First-principles data

LuNbO4 [I41/amd] | GGA-PBEsol | cell parameter a 7.136 angstrom | lattice constant c 6.560 angstrom | ρ 6.599 g/cm3 | average nearest-neighbor distance 1.903 angstrom | shortest interatomic distance d_min 1.840 angstrom
IrCuAl₂ [P6₃mc] | GGA-PBEsol | cell parameter a 4.154 angstrom | lattice constant c 7.730 angstrom
Nb₃CN₂ [Amm2] | GGA-PBE | cell parameter a 2.929 angstrom | length of lattice vector b 9.228 angstrom | lattice constant c 5.229 angstrom | ρ 7.490 g/cm3 | average nearest-neighbor distance 2.098 angstrom | average distance between Nb and its 3 nearest neighbours 2.145 angstrom
GaAl2PAs2 [P3m1] | GGA-PBEsol | cell parameter a 3.963 angstrom | lattice constant c 9.700 angstrom | ρ 3.832 g/cm3 | average nearest-neighbor distance 2.411 angstrom | shortest interatomic distance d_min 2.375 angstrom
B₃As₂Sb [P3m1], substitutional Sn impurity at the As site (Sn_As) (site 1 of 2), site fraction 1/8 | r²SCAN | cell parameter a 3.521 angstrom | lattice constant c 8.683 angstrom | average distance from the dopant site to its 4 nearest neighbors 2.243 angstrom | per-atom volume change ΔV/V_0 2.248 %
CaMgC₂N₄ [C2/m] | GGA-PBEsol | cell parameter a 9.831 angstrom | length of lattice vector b 3.447 angstrom | lattice constant c 6.022 angstrom
InBP₂ [R3m], substitutional Te impurity at the P site (Te_P) (4-fold site), site fraction 1/14 | r²SCAN | cell parameter a 3.683 angstrom | lattice constant c 19.12 angstrom | average distance from the dopant site to its nearest neighbor 2.265 angstrom | per-atom volume change ΔV/V_0 2.538 %
GeSb2S4 [R3m], Pb substituting for Sb (site 1 of 2), 1 in 8 | rev-vdW-DF2 | cell parameter a 3.862 angstrom | lattice constant c 37.68 angstrom | average distance from the dopant site to its 6 nearest neighbors 2.905 angstrom | per-atom volume change ΔV/V_0 -0.099 %